{"formula": "extra carbon atom in an interstitial position near the Al2O3/SiC(0001) boundary (4H polytype)", "case": "1.7 Å into amorphous Al2O3 from interface 2 (C face, (000-1), of 4H-SiC), bonded to 1 Al + 2 O at charge 0 and to 2 Al + 1 O at charge -4", "xc": "TASK", "remark": "one site in one model; includes a wider rearrangement of the stack; its rebonding leaves an atom further out short of a bond; involves a charge that breaks a bond of the interface's own; the defect moves or rebonds away from this site; not converged with the cell's size; the same calculation in HSE06 missed its lab check", "effective electron correlation energy, U_eff, of the defect in charge state -1 [eV]": 0.45, "effective electron correlation energy, U_eff, of the defect in charge state -2 [eV]": 1.42}
{"formula": "amorphous indium-zinc oxide (1:1 In:Zn)", "case": "H atom (neighbours Zn at 1.67 Å (which has 2 O), In at 1.91 Å (5 O); nearest O at 2.51 and 2.54 Å) at an O vacancy with one H 2.0 Å away (charge -1; as H on metal; the missing O was bonded to 3 In and 1 Zn; the metals nearest to the vacant site are Zn at 1.5 Å, In at 2.0 Å, In at 2.3 Å, In at 2.8 Å and In at 3.0 Å)", "xc": "r²SCAN", "remark": "such values missed their lab check, which had only other elements; a learned potential made the glass; it may ionize in a larger cell; metals trap two of the electrons, and in HSE06 such forms are almost never as stable as charge +1; the sign means little, as η is near 1", "nuclear quadrupole coupling constant C_Q of ²H [MHz]": 0.041, "electric-field-gradient (EFG) asymmetry η": 0.97}
{"formula": "amorphous indium-zinc oxide (1:5 In:Zn)", "case": "hydroxyl's O at an O vacancy holding two H (charge +2)", "xc": "LAK ΔSCF on r²SCAN geometries", "remark": "a learned potential made the glass; without the cell's charged background, about 0.2 eV higher per unit of positive charge; some sites include a lasting rearrangement of the glass", "mean shift in O 1s core-electron binding energy (ΔCEBE) across 6 sites, measured from the oxygen average in the defect-free film [eV]": 1.70, "XPS binding-energy shift of O 1s from the oxygen average in the defect-free film (lowest value among 6 sites) [eV]": 0.97, "Eb(O 1s, highest of 6 sites) − Eb(O 1s, defect-free film mean) [eV]": 2.27}
{"formula": "tetragonal HfSiO4", "sg": "I4_1/amd, tetragonal", "case": "N-Y pair (N_O–Y_Hf), charge 0, spin 1, about Cs symmetry, nucleus: Y with 7 O at 2.19 to 2.38 Å and 1 N at 2.68 Å, part of the defect, 2.68 Å from the atom with the most spin", "xc": "r²SCAN on HSE06 geometries", "remark": "the isotropic part lacks core polarization", "isotropic part of the ⁸⁹Y hyperfine tensor [MHz]": 1.13, "anisotropic ⁸⁹Y hyperfine parameter b (A∥ = a + 2b) [MHz]": -1.30}